DFT results

DFT (r2SCAN) run on amorphous Ga2O3, O atom (bonded to 3 Ga; 3.89 Å from the defect) at an O vacancy (charge 0; the missing O was bonded to 3 Ga; nearest metals Ga at 1.4 Å, Ga at 1.8 Å, Ga at 2.2 Å, Ga at 2.8 Å and Ga at 3.0 Å) (remark: such values missed their lab check; a learned potential made the glass) finished: quadrupole coupling C_Q of ¹⁷O = 5.20 MHz, field-gradient asymmetry η = 0.13
DFT (r2SCAN) run on interfacial N dangling bond backed by two Si and one Ga, with H added, in Si₃N₄ on the polar faces of Al₀.₂₅Ga₀.₇₅N, Al₀.₂₅Ga₀.₇₅N(0001) metal face/a-Si₃N₄ interface 1, 1.3 Å into the Si₃N₄ (remark: one site in one model; a lower structure may be missing; a form with H as a separate proton is probably lower; not checked against measurements) finished: binding energy (positive if bound) relative to interstitial H 5.7 Å into the amorphous Si3N4 (Fermi level at the VBM of Al0.25Ga0.75N) = 0.02 eV
HSE06 ΔSCF on r2SCAN+rVV10 geometries run on α-cristobalite SiO2(101) with 4.9 single silanols per nm², Pd atom (in a molecule with no bond to the surface; bonded to 4 O) of intact adsorbed Pd(acac)2, coverage 0.61 per nm² (remark: its lab check passed, but had no case like this; its calibration, in a metal, may not carry over; less sure for a transition metal in a compound) finished: core-level Pd 3d5/2 binding energy (from the vacuum level of the adsorbate-free surface, calibrated to one measured line) = 344.49 eV
PBEsol on r2SCAN+rVV10 geometries run on unsupported 6-cation-layer ZrO₂ (001) slab cleaved from the monoclinic P21/c phase, 2×1, bare, 1 Sn for Zr per cell (54 Å²), dopants in the cation layer just beneath the outermost one (remark: not checked against measurements) finished: solution energy (taking up rutile SnO2 and giving off monoclinic ZrO2) = 0.326 eV per Sn, change on doping in the vacuum-level step (face near the dopants minus far face) = 0.12 eV
r2SCAN on HSE06 geometries run on MgO (space group Fm-3m), B on Mg's site next to Sc on Mg's site, charge -1, spin 1/2, about Cs symmetry, nucleus: Mg with 6 O at 2.05 to 2.12 Å, 3.31 Å from the atom with the most spin finished: quadrupole coupling eQVzz/h of ²⁵Mg = -0.90 MHz, net spin on the atom (in its Voronoi cell) = 0.006 electrons
HSE06 (partly with r2SCAN force constants) + T-matrix run on 4H-silicon carbide (space group P6₃mc), Ba on the C site, 4H structure, defect on C_h with net charge +2 and 2 unpaired electrons (remark: not checked against measurements; the defect's scattering is probably a little low; a charged defect's resonance can depend on the cell's size; leaves out scattering by the defect's spin or reorientation; from a small supercell, whose images affect the defect strongly) finished: lowest resonant phonon-scattering frequency (sharp or broad, from the scattering phase shifts) = 2.7 THz
r2SCAN+rVV10 run on initially bare Al(100), after adsorbing 6.3 Br per nm², reaction Br(g) → Br(surface), 1.27 nm² cell (remark: this method missed its lab check; a rebuilt layer, which a real surface needn't reach) finished: mean reaction energy (from zero up to this coverage) = -3.20 eV
r2SCAN ΔSCF on r2SCAN+rVV10 geometries run on bare (110)-oriented molybdenum surface, surface Mo atom (bonded to 10 Mo, and to C and Al of the adsorbate; 0.1 Å above the adsorbate-free surface's top heavy atom) beside intact adsorbed AlHMe2, coverage = 0.89/nm2 (remark: its lab check passed, but had no case like this; partly dissociated, with a bond stretched by over 18%; at best metastable, as a reacted form is lower) finished: core-level Mo 3d5/2 binding energy (from the Fermi level, calibrated to one measured line) = 227.65 eV, core-level Mo 3d5/2 binding-energy shift (relative to the substrate's own line) = -0.25 eV, initial-state part of the Mo 3d5/2 shift (relative to the substrate's own line) = -0.18 eV, final-state (screening) part of the Mo 3d5/2 shift (relative to the substrate's own line) = -0.07 eV
r2SCAN+rVV10 with PBEsol's Born charges and ε∞ run on a (001) superlattice of perovskite BaTiO3 and BaZrO3, 2 and 2 cation planes in turn, stress-free, space group Pnc2, pseudocubic axes a ≤ b, single domain at 0 K and fixed strain (remark: this method missed its lab check; the cell is polar, so this may be a frozen ferroelectric's response) finished: mean static permittivity = 39.0, static permittivity normal to the layers = 55.1, static permittivity along a = 30.9, static permittivity along b = 30.9, static permittivity along c = 55.1
DFT (r2SCAN) run on monoclinic tungsten(VI) oxide (WO₃) (space group P2₁/c), Cd on the W site finished: distance from the Cd atom to its nearest neighbour, O (charge +1) = 2.14 Å, displacement of the Cd atom from the lattice site (charge +1) = 0.34 Å, distance from the Cd atom to its nearest neighbour, O (charge 0) = 2.11 Å, displacement of the Cd atom from the lattice site (charge 0) = 0.28 Å, distance from the Cd atom to its nearest neighbour, O (charge -4) = 2.15 Å, displacement of the Cd atom from the lattice site (charge -4) = 0.12 Å
DFT (r2SCAN) run on α-Al2O3 (space group R-3c), Ni on Al's site, net spin 0 μB at charge +1 and 1 μB at charge 0 (remark: this method missed its lab check) finished: transition level above valence band (+1/0) = 1.27 eV, transition level below conduction band (+1/0) = 5.88 eV
harmonic transition-state theory on RPBE//rev-vdW-DF2 run on CH₃CH₂OH* + F* → CH₃CH₂O* + HF* over Ru(0001) at an F precoverage of 11.8 per nm², 1.02 nm² of surface per periodic cell (remark: an adsorbed state may be short-lived) finished: log10 of the backward rate constant in s⁻¹ (300 °C, per site at unit coverages) = 4.9
PBEsol ΔSCF on r2SCAN geometries run on m-HfO₂(010) between two W(110) contacts (5.6 extra O/nm²), O atom (bonded to 2 W at 2.04 to 2.11 Å and 1 Hf at 2.05 Å; 3.6 Å from the defect's centre; 1.6 Å into the monoclinic HfO2(010) from the electrode's outer plane) at H on O's site (1.8 Å into the monoclinic HfO2(010) from the electrode's outer plane) in a stack (remark: atoms' shifts narrowly missed their lab check; one small model of the interface; includes a wider rearrangement of the stack; the oxide's binding energies are probably too high) finished: core-level O 1s binding energy (from the Fermi level, calibrated to one measured line) = 530.56 eV
RPBE-D3(0) on r2SCAN+rVV10 geometries run on one C atom on free-standing graphene with a divacancy rebuilt as three pentagons and three heptagons (remark: barely checked against measurements) finished: binding energy (at its deepest site, against the free atom, positive if bound) = 3.93 eV, energy relative to an adatom on the pristine sheet (at its deepest site) = -2.79 eV
RPBE//rev-vdW-DF2 run on PH₂ adsorbed on tetragonal MoSi₂(110) with mixed Mo/Si termination (remark: the same calculation in rev-vdW-DF2 missed its lab check) finished: formation energy (against PH3(g) and H2(g)) = -0.68 eV
harmonic transition-state theory on r2SCAN+rVV10//rev-vdW-DF2 run on CH₃CCHC(CH₃)O* → CH₃C(O)CHCCH₂* + H* on Al/Cu-terminated η2-CuAl(001) (axes b < c < a) (remark: the same calculation in rev-vdW-DF2 missed its lab check on barriers) finished: log10 of the forward rate constant in s⁻¹ (200 °C) = 6.2, log10 of the forward rate constant in s⁻¹ (300 °C) = 7.4, log10 of the forward rate constant in s⁻¹ (400 °C) = 8.2, log10 of the backward rate constant in s⁻¹ (300 °C, per site at unit coverages) = 7.4
r2SCAN-D4//ωB97X-D3(BJ) run on the gas-phase protolysis TiH3I + H2 → TiH4 + HI (remark: the same calculation in ωB97M-V missed its lab check on transition metals' reaction enthalpies) finished: reaction enthalpy at 298 K = 198.2 kJ/mol
rev-vdW-DF2 run on solid Hf(C11H23N2)(C5Me5)(Me)2 (C11H23N2 has SMILES CCN=C([N-]C(C)(C)C)C(C)(C)C), ordered model of a disordered molecular solid, space group P21/c, 4 formula units in the primitive cell, assumed isostructural with the zirconium analog finished: density = 1.486 g/cm³, lattice constant along the unique axis = 9.953 Å
DFT (r2SCAN) run on monoclinic HfO2 (space group P21/c), Ba on Hf's site next to Nb on Hf's site, charge -1, atom: Ba with 8 O at 2.36 to 3.36 Å, part of the defect finished: Bader charge of Ba (ground state) = 1.57 e
hybrid DFT (HSE06) run on bixbyite indium(III) oxide, Te on the O site, N↑ − N↓ equivalent to 1 μB at q = +3 and 0 μB at q = +2, higher-lying local minimum at q = +2 (remark: it has rearranged away from the named sites; one charge is never the lowest (negative U); the host also self-traps holes; from an extrapolated curve; such barriers missed their lab check, and real ones can be far lower) finished: Marcus capture barrier (hole capture at charge +2) = 0.11 eV
r2SCAN with semicore states run on amorphous In-Ga oxide (In:Ga = 2:1), O atom (bonded to 1 In and 2 Ga at 1.85 to 2.09 Å), defect-free, quenched sample 3 (remark: such values missed their lab check; a learned potential made the glass) finished: quadrupole coupling C_Q of ¹⁷O = 6.07 MHz
DFT-PBEsol run on Sr-substituted polar orthorhombic HfO₂ with Sr on 3.12% of cation sites, having compensating vacancies on 1.56% and uncompensated vacancies on 1.56% of its O sites, σ = 0, Hf₃₁SrO₆₂ SQS (one configuration), monodomain, direction 1 = longest axis, direction 3 = +P defined from the fluorite structure (remark: not checked against measurements) finished: elastic constant C11 = 366 GPa, elastic constant C22 = 365 GPa, elastic constant C33 = 361 GPa, elastic constant C23 = 122 GPa, elastic constant C13 = 115 GPa, elastic constant C12 = 144 GPa
LAK on r2SCAN geometries run on low-density non-crystalline InGaZnO₄ (mass density 4.75 g/cm³), H atom (neighbours In at 1.88 Å (which has 4 O), In at 1.97 Å (4 O); nearest O at 2.73 and 2.85 Å) at an O vacancy holding one H (charge 0; as H on metal; the missing O was bonded to 3 In; nearest metals In at 2.3 Å, In at 2.3 Å, In at 3.0 Å, Zn at 3.2 Å and Ga at 3.2 Å) (remark: a learned potential made the glass; this form is never the stable one in HSE06) finished: net s spin on the atom (in its PAW sphere) = 0.016 electrons
RPBE at r2SCAN's lattice run on cubic yttria, Si on the Y site paired with Ca on the Y site, charge 0, C1 symmetry, local vibrational mode: the 2nd highest of 4, mainly a stretch of O-Si (remark: its lab check passed, but had no case like this) finished: harmonic wavenumber = 750 cm-1